[LDA] BaGa₂Ge₂ (101̄1) surface (space group P3̄m1, #164), t_film = 6.7 Å: near-Fermi-level density of states (DOS, window half-width ≈ 0.2 eV) = 0.135 states/eV per atom
[MACE-MPA-0 (machine-learned potential)] La3Y2Bi4Sb (space group Imm2): v_t (polycrystal) = 1.939 km/s, Debye temperature from elastic wave velocities = 196.7 K
[r2SCAN] LaScPd6 (space group P4/mmm), neutral Pd vacancy (next to 8 Pd and 4 Sc), 32-atom cell: average outward breathing displacement of the defect's nearest neighbours = -0.038 Å, maximum host-atom displacement = 0.062 Å
[r2SCAN] Mo₂IrCo (110) surface (space group P4/mmm, #123), t_film = 3.8 Å: ⟨d_NN⟩ = 2.421 Å, slab thickness d between the centres of the outermost atoms = 1.726 Å, shortest interatomic distance = 2.370 Å
[BEEF-vdW] Ag2BiInS4 (space group Pmn21), Hg substituting for In, 1 in 4 (remark: doubtful: the moment doesn't fit the electron count, so bands are partly filled on this k-mesh): total spin magnetic moment of the cell = 0.834 μB, largest on-site spin moment = 0.063 μB
[PBEsol] Zr₃Ni₂Si₄ (space group C2/m, #12): volume = 15.1 A^3/atom
[r2SCAN] KTiF2Cl2 (space group P4/mmm) (remark: doubtful: the cells may be in different spin or electronic states, so their differences needn't come from the stated change): near-Fermi-level density of states (DOS, window half-width ≈ 0.4 eV) = 0.361 states/eV per atom
[PET-MAD-S 1.6 (machine-learned potential)] MgPd₃Cu₂ (space group P3̄m1, #164): K_0 = 124 GPa
[HSE06] Ag₂GaBO₄ (100) surface (space group I4̄, #82), t_film = 4.8 Å: CBM depth below vacuum = 3.22 eV
[HSEsol] chalcopyrite CuGaTe2 (space group I-42d), V substituting for Cu, 1 in 10 (remark: doubtful): calculated widest band gap in the vicinity of the Fermi level = 0.680 eV [measured: undoped CuGaTe2 (chalcopyrite, I-42d): band gap = 1.23 eV]
[r2SCAN+D3(BJ)-ATM+SOC] CsHg2InSe4 (space group I222) (remark: doubtful: it includes the strain energy of another functional's geometry): E_form = -0.70 eV atom⁻¹
[PET-OMat-S (machine-learned potential)] Cs₂K₂NiO₄ (space group Cm, #8): v_t (polycrystal) = 1.569 km/s, Debye temperature from elastic wave velocities = 183.9 K
[LDA] Ir₅CuAl₄ (110) surface (space group P4/mmm, #123), t_film = 6.3 Å: E_vac − E_F = 5.16 eV
[MS-B86bl] CaMgGe (001) surface (space group Pnma, #62), t_film = 16.6 Å (remark: doubtful: it includes the strain energy of another functional's geometry): surface energy per unit area = 0.83 J m⁻²
[rVV10+SOC] K₂TlCl₃ (001) surface (space group Immm, #71), t_film = 6.7 Å: ionization energy = 4.96 eV
[r2SCAN] FeCo₅Ga₆ (space group C2/m, #12), Cd at the Ga position (Cd_{Ga}) (next to 6 Co and 2 Fe), 1/12 substitution: energy of substitution = 1.74 eV
[SOGGA] ScHfAg, (001) film, about 12 Å thick ({001} on the underlying tetragonal axes), with Li for the outermost Sc: E_vac − E_F = 3.65 eV
[r2SCAN] MgBeZn2O4 (space group I-42m), (100) surface, 4.4 Å film: ionization energy = 5.73 eV
[r2SCAN] SrLa2 (space group P-3m1), (10-11) surface, 9.3 Å film: E_vac − E_F = 2.71 eV
[HSE06] Ba5Al5P (space group P-6m2), neutral P vacancy, 44-atom cell: near-Fermi-level density of states (DOS, window half-width ≈ 0.4 eV) = 0.358 states/eV per atom
[r2SCAN] RhZn₂Ga (0001) surface (space group P6₃/mmc, #194), t_film = 7.9 Å: surface energy per unit area = 1.10 J m⁻²
[HSE06] RbCl₂F (space group P4/mmm, #123): calculated electronic band gap = 4.16 eV
[BLYP] Hg₃SSe₂ (space group Cc, #9) (remark: doubtful: it includes the strain energy of another functional's geometry): E_form = -0.24 eV atom⁻¹
[r2SCANh] K₅AuBi₂ (space group R3̄m, #166), Na at the K position (Na_{K}) (next to 6 Bi and 8 K), 1/20 substitution: calculated widest band gap in the vicinity of the Fermi level = 1.028 eV, calculated E_gap (HOMO-LUMO) = 1.028 eV